First-principles data

We ran r2SCAN meta-GGA on Li2GaAlSi2O8·2H2O (P21) and found that its me* (DOS) is 0.53 m_e, its Nc at 300 K is 9.7e+18 cm⁻³, its energy offset of the second conduction band from the first is 1.28 eV, its hole effective mass is 31 m_e, its density of states effective mass of holes is 17 m_e and its effective DOS Nv (T = 300 K) is 1.7e+21 cm⁻³. When CaZrO3 (P4mm) is calculated with r2SCAN meta-GGA, the me* (DOS) is 0.98 m_e, the Nc at 300 K is 2.4e+19 cm⁻³, the energy offset of the second conduction band from the first is 0.23 eV, the hole effective mass is 1.7 m_e, the density of states effective mass of holes is 4.9 m_e and the effective DOS Nv (T = 300 K) is 2.7e+20 cm⁻³. When Rb₂CaCeS₄ (P2/m, no. 10) is calculated with r2SCAN+rVV10, the me* (DOS) is 36 m_e, the Nc at 300 K is 5.4e+21 cm⁻³, the energy offset of the second conduction band from the first is 0.00 eV, the hole effective mass is 1.3 m_e, the density of states effective mass of holes is 1.3 m_e and the effective DOS Nv (T = 300 K) is 3.9e+19 cm⁻³. We ran r2SCAN+rVV10 on KAlTe₂ (I4/mcm, no. 140) and found that its me* (DOS) is 0.35 m_e, its Nc at 300 K is 5.2e+18 cm⁻³, its energy offset of the second conduction band from the first is 1.57 eV, its hole effective mass is 0.67 m_e, its density of states effective mass of holes is 2.2 m_e and its effective DOS Nv (T = 300 K) is 8.1e+19 cm⁻³. We ran r2SCAN meta-GGA on IrSbSe (P2₁/c, no. 14) and found that its me* (DOS) is 1.3 m_e, its Nc at 300 K is 3.7e+19 cm⁻³, its energy offset of the second conduction band from the first is 0.00 eV, its hole effective mass is 0.37 m_e, its density of states effective mass of holes is 0.62 m_e and its effective DOS Nv (T = 300 K) is 1.2e+19 cm⁻³. When BaIn₂Br₆ (R3, no. 146) is calculated with r2SCAN+rVV10, the me* (DOS) is 0.63 m_e, the Nc at 300 K is 1.3e+19 cm⁻³, the energy offset of the second conduction band from the first is 2.01 eV, the hole effective mass is 1.6 m_e, the density of states effective mass of holes is 3.2 m_e and the effective DOS Nv (T = 300 K) is 1.5e+20 cm⁻³. When NiCm₆Si₂S₁₄ (P3, no. 143) is calculated with r2SCAN meta-GGA, the me* (DOS) is 9.4 m_e, the Nc at 300 K is 7.2e+20 cm⁻³, the separation between the lowest conduction band and the next one of the same spin is 0.00 eV, the hole effective mass is 7.6 m_e, the density of states effective mass of holes is 9.5 m_e and the effective DOS Nv (T = 300 K) is 7.3e+20 cm⁻³. When Na2TlRuCl8 (P2/m) is calculated with r2SCAN+rVV10, the me* (DOS) is 14 m_e, the Nc at 300 K is 1.3e+21 cm⁻³, the separation between the lowest conduction band and the next one of the same spin is 0.23 eV, the hole effective mass is 15 m_e, the density of states effective mass of holes is 8.6 m_e and the effective DOS Nv (T = 300 K) is 6.3e+20 cm⁻³. When ZnGeTeO6 (P312) is calculated with r2SCAN meta-GGA, the me* (DOS) is 0.29 m_e, the Nc at 300 K is 3.9e+18 cm⁻³, the energy offset of the second conduction band from the first is 3.75 eV, the hole effective mass is 3.8 m_e, the density of states effective mass of holes is 13 m_e and the effective DOS Nv (T = 300 K) is 1.1e+21 cm⁻³. We ran r2SCAN meta-GGA on K4Li2TiGe4O13 (P4nc) and found that its me* (DOS) is 0.72 m_e, its Nc at 300 K is 1.5e+19 cm⁻³, its energy offset of the second conduction band from the first is 0.12 eV, its hole effective mass is 10 m_e, its density of states effective mass of holes is 15 m_e and its effective DOS Nv (T = 300 K) is 1.5e+21 cm⁻³. We ran r2SCAN+rVV10 on Cs₂Yb₂BiAs (P4mm, no. 99) and found that its me* (DOS) is 0.43 m_e, its Nc at 300 K is 7e+18 cm⁻³, its energy offset of the second conduction band from the first is 0.10 eV and its VB1–VB2 splitting is 0.00 eV. We ran r2SCAN+rVV10 on Cs₃NpCl₆ (C2/m, no. 12) and found that its me* (DOS) is 16 m_e, its Nc at 300 K is 1.7e+21 cm⁻³, its separation between the lowest conduction band and the next one of the same spin is 0.11 eV, its energy offset to the CBM of the other spin channel is 0.66 eV, its density of states effective mass of holes is 16 m_e and its effective DOS Nv (T = 300 K) is 1.6e+21 cm⁻³. When KScP2O7 (P21/c) is calculated with r2SCAN meta-GGA, the me* (DOS) is 19 m_e, the Nc at 300 K is 2.1e+21 cm⁻³, the energy offset of the second conduction band from the first is 0.00 eV, the hole effective mass is 6.3 m_e, the density of states effective mass of holes is 5.8 m_e and the effective DOS Nv (T = 300 K) is 3.5e+20 cm⁻³. We ran r2SCAN meta-GGA on Sm₂DyYN₄ (P2/m, no. 10) and found that its me* (DOS) is 0.52 m_e, its Nc at 300 K is 9.4e+18 cm⁻³, its energy offset of the second conduction band from the first is 0.00 eV, its hole effective mass is 0.49 m_e, its density of states effective mass of holes is 1.0 m_e and its effective DOS Nv (T = 300 K) is 2.7e+19 cm⁻³. We ran r2SCAN meta-GGA on Sr2AmNbO6 (P21/c) and found that its me* (DOS) is 2.3 m_e, its Nc at 300 K is 8.9e+19 cm⁻³, its separation between the lowest conduction band and the next one of the same spin is 0.00 eV, its energy offset to the CBM of the other spin channel is 1.04 eV, its hole effective mass is 5.1 m_e and its density of states effective mass of holes is 3.3 m_e. When Cs₂Na₂USe₄ (C2/m, no. 12) is calculated with r2SCAN+rVV10, the me* (DOS) is 11 m_e, the Nc at 300 K is 9.2e+20 cm⁻³, the separation between the lowest conduction band and the next one of the same spin is 0.10 eV, the density of states effective mass of holes is 15 m_e, the effective DOS Nv (T = 300 K) is 1.4e+21 cm⁻³ and the ΔE to next VB (same spin) is 0.00 eV. We ran r2SCAN+U on FeV₃O₈ (C2, no. 5) and found that its me* (DOS) is 1.7 m_e, its Nc at 300 K is 5.4e+19 cm⁻³, its separation between the lowest conduction band and the next one of the same spin is 0.01 eV, its energy offset to the CBM of the other spin channel is 0.89 eV, its hole effective mass is 1.2 m_e and its density of states effective mass of holes is 0.83 m_e. When (C₁₂H₁₀O₄N₂)Cl₂ (C2, no. 5) is calculated with r2SCAN+rVV10, the me* (DOS) is 11 m_e, the Nc at 300 K is 9.8e+20 cm⁻³, the energy offset of the second conduction band from the first is 0.48 eV, the hole effective mass is 9.0 m_e, the density of states effective mass of holes is 12 m_e and the effective DOS Nv (T = 300 K) is 1.1e+21 cm⁻³. We ran r2SCAN meta-GGA on Cu3CdTi4O12 (Im-3) and found that its me* (DOS) is 5.7 m_e, its Nc at 300 K is 3.4e+20 cm⁻³, its separation between the lowest conduction band and the next one of the same spin is 0.04 eV, its hole effective mass is 2.8 m_e, its density of states effective mass of holes is 6.0 m_e and its effective DOS Nv (T = 300 K) is 3.7e+20 cm⁻³. We ran r2SCAN+U on K₂NiO₂ (I4/mmm, no. 139) and found that its me* (DOS) is 22 m_e, its Nc at 300 K is 2.6e+21 cm⁻³, its separation between the lowest conduction band and the next one of the same spin is 0.00 eV, its hole effective mass is 2.6 m_e, its density of states effective mass of holes is 5.0 m_e and its effective DOS Nv (T = 300 K) is 2.8e+20 cm⁻³. When C₂₄H₂₀FeN₁₀O₂ (P1̄, no. 2) is calculated with r2SCAN+rVV10, the me* (DOS) is 8.1 m_e, the Nc at 300 K is 5.8e+20 cm⁻³, the separation between the lowest conduction band and the next one of the same spin is 0.00 eV, the density of states effective mass of holes is 12 m_e, the effective DOS Nv (T = 300 K) is 9.9e+20 cm⁻³ and the ΔE to next VB (same spin) is 1.29 eV. When MoSbOF₉ (P2₁/c, no. 14) is calculated with r2SCAN+rVV10, the me* (DOS) is 21 m_e, the Nc at 300 K is 2.4e+21 cm⁻³, the energy offset of the second conduction band from the first is 0.00 eV, the density of states effective mass of holes is 28 m_e, the effective DOS Nv (T = 300 K) is 3.8e+21 cm⁻³ and the VB1–VB2 splitting is 0.00 eV. When Cr₂Ti₅O₁₃ (P1̄, no. 2) is calculated with r2SCAN+U, the me* (DOS) is 3.6 m_e, the Nc at 300 K is 1.7e+20 cm⁻³, the separation between the lowest conduction band and the next one of the same spin is 0.00 eV, the hole effective mass is 27 m_e, the density of states effective mass of holes is 11 m_e and the effective DOS Nv (T = 300 K) is 8.8e+20 cm⁻³. When Fr₂NbOF₅ (I4mm, no. 107) is calculated with r2SCAN meta-GGA, the me* (DOS) is 21 m_e, the Nc at 300 K is 2.5e+21 cm⁻³, the energy offset of the second conduction band from the first is 0.81 eV, the hole effective mass is 34 m_e, the density of states effective mass of holes is 29 m_e and the effective DOS Nv (T = 300 K) is 3.9e+21 cm⁻³.